With DFT (r2SCAN), we obtain for HfIr₂Si₄Ti (Pm) (biaxially strained by +2% in the ordered crystal's own (001) plane) a density of states within about 0.4 eV of the Fermi level of 0.478 states/eV per atom.
Calculations on v_Si× in C₂NbSi (P6₃mc) (cell size N_atoms = 32) with DFT-PBE (remark: doubtful: the average over energy may be far from the value at the Fermi level itself, and can even change the other way) yield a density of states within about 0.4 eV of the Fermi level of 0.387 states/eV per atom.